DFT results

compound & system & method & remark & TS energy relative to separated reactants [eV] & ΔE‡ (from the adsorbed state) [eV] \\
\hline
amorphous SiO$_2$ with 4.1 OH/nm² & reaction O-[C5H13O2Si]* + Mo(NtBu)2(NMe2)2 → O-Mo(NtBu)2(NMe2)* + [C5H13O2Si]NMe2 (Mo(NtBu)2(NMe2)2 = bis(tert-butylimido)bis(dimethylamido)molybdenum) at a full inhibitor layer of trimethoxy(propyl)silane (bound by Si(nPr)(OMe)3 + H* → SiC5H13O2* + CH4O; 2.8 per nm²), less one molecule per cell,, in-plane cell area 1.45 nm² & ωB97M-V//r²SCAN+rVV10 & not checked against measurements; an unconfirmed saddle; one patch of a glass that a learned potential made; the slab has a lower form & 1.01 & 2.10 \\